DFT results

monoclinic HfO2 (P21/c, monoclinic), (La_Hf + v_O) complex, charge +2, spin 1/2, on the O site with 3 Hf at a mean 2.08 Å, about C1 symmetry, nucleus: Hf with 7 O at 2.06 to 2.18 Å, 4.34 Å from the atom with the most spin by HSE06 => ∫(ρ↑ − ρ↓) dV over the atom's Voronoi cell 0.001 electrons
V_O in low-density a-InGaZnO4 (5.24 g/cm³), N = 168 atoms, sample 8 by r2SCAN + transition-state theory (remark: a learned potential made the glass; not checked against measurements) => Arrhenius activation energy of the defect diffusivity (q = +2, 100–400 °C) 1.64 eV, log10 D_0 (cm²/s), q = +2, 100–400 °C -0.9
the reactant complex of the gas-phase reaction Mo(cyclo[CH2CHCHCHCHCHCH])(CO)2 + Si(OH)(NH2)3 → MoH(cyclo[CH2CHCHCHCHCHCH])(OSi(NH2)3)(CO)2, singlet; second reactant: a molecular model of a silanol on nitride; surface modeled: silicon nitride by PW6B95-D3(BJ)//ωB97X-D3(BJ) (remark: not checked against measurements) => enthalpy relative to the separated reactants at 298 K -116.1 kJ/mol
gas-phase dissociative electron attachment e⁻ + SnMe(OMe) → Sn(OMe) + CH3⁻ by B2GP-PLYP-D3(BJ)//ωB97X-D3(BJ) (remark: not checked against measurements) => 0 K thermochemical threshold energy 2.48 eV
Y3Pd2 (R-3, rhombohedral), r2SCAN-relaxed structure by PBEsol + Boltzmann transport with a constant mean free path (remark: the same calculation in r2SCAN missed its lab check; a lower, magnetic state may exist) => ordinary R_H (B ∥ a, B → 0, 295 K) -2.10 ×10⁻¹⁰ m³/C, R_H (ordinary, B → 0, B ∥ c, T = 295 K, negative if electron-like) 1.37 ×10⁻¹⁰ m³/C, directional mean of the ordinary Hall coefficient for ω_cτ ≪ 1 at 295 K (R_H < 0 for electrons) -0.944 ×10⁻¹⁰ m³/C
H atom elimination upon electron attachment to isolated NHBr2 yielding NBr2⁻ as fragments held weakly together by PBE0-D3(BJ)//ωB97X-D3(BJ) (remark: not checked against measurements) => 0 K thermochemical threshold energy 1.05 eV
Si(100)-(2×1), with one Cl on each dimer atom, reaction HfCl4 → HfCl3* + Cl* (opening one of the surface's Si-Si bonds), 1.18 nm² cell by optB88-vdW//r2SCAN+rVV10 (remark: not checked against measurements) => E(adsorbed products) − E(separated reactants) 1.68 eV
Sc3P2 (Pnma) by rev-vdW-DF2 (remark: not checked against measurements) => formation enthalpy at 298 K including harmonic vibrational contributions, with solid Sc and black phosphorus as reference states -1.350 eV/atom
SiHF(ads) → SiH(ads) + F(ads) on the Mo(110) surface by rev-vdW-DF2 => r(F···Si) of the scissile bond in the transition structure 2.17 angstrom, magnitude of the imaginary frequency at the transition state in the rigid-slab approximation 201 1/cm, transition-state net Bader charge of the adsorbate -0.66 e, E_ZPE(TS) − E_ZPE(IS) -0.01 eV
reaction Ru(cymene)* → Ru* + cymene* on Ru(10-15), cymene: p-cymene by RPBE//rev-vdW-DF2 (remark: this method puts whole depositions too far uphill) => Δ_rE for separately adsorbed species 0.09 eV
amorphous multicomponent oxide with In, Ga and Zn cations in a mole ratio of 1:3:6, O atom (bonded to 1 Ga and 3 Zn; 3.94 Å from the defect) at interstitial H (charge -1; as a hydroxyl; nearest metals Zn at 2.4 Å, Zn at 2.4 Å, Zn at 2.6 Å, Zn at 2.7 Å and In at 2.7 Å) by HSE06 on r2SCAN geometries (remark: such values missed their lab check; a learned potential made the glass; it may ionize in a larger cell; metals trap two of the electrons, and in HSE06 such forms are almost never as stable as charge +1) => ¹⁷O quadrupole coupling C_Q (eQV_zz/h) 3.08 MHz
a-TiO2 (4.1 OH/nm²), reaction MoCl5 → MoCl4* + Cl* at a full inhibitor layer of 3-hexyne (bound by hexyne + H* → C6H11*; 2.7 per nm²), simulation cell cross-section 1.46 nm² by rev-vdW-DF2//r2SCAN+rVV10 (remark: not checked against measurements; one patch of a glass that a learned potential made) => E(adsorbed products) − E(separated reactants) -0.51 eV
isolated neutral Y–Mo atom pair, lowest-energy spin-unrestricted solution found by scalar-relativistic ωB97M-V (remark: unlike r2SCAN's) => net number of unpaired electrons at 0.35 Å 3
Nb12O29 (C2/m) by RPBE//rev-vdW-DF2 (remark: has imaginary modes; open d shells are described poorly without a U; only collinear orders in a small cell were searched) => net magnetisation per formula unit 1.2 μB, largest site-resolved magnetic moment 0.16 μB
Ru2Si (Pnma, orthorhombic), substrate-free layer, 0.44 nm thick, parallel to the (100) plane, 10-atomic-layer slab, Ru-terminated on both sides, unrelaxed spacing of 0.18 Å to the subsurface Si layer by RPBE on rescaled r2SCAN geometries (remark: functionals differ widely on its moments) => largest atomic moment, m_max 0.20 μB, algebraically smallest magnetic moment on any atom (largest moment defined as positive) -0.01 μB, Σμ_i over all atoms in the 10-atom cell 0.86 μB
interstitial O near the interface of amorphous HfO2 on amorphous InGaZn4O7, 1.9 Å into the amorphous HfO2 from interface 1, bonded to 2 Hf + 1 O at charge +2, bonded to 4 Hf at charge -2 by HISS (remark: one site in one model; a metastable level in HSE06; the glass itself may hold the carrier; the same calculation in HSE06 missed its lab check) => (0/-1) charge transition level above the a-InGaZn4O7 VBM 2.69 eV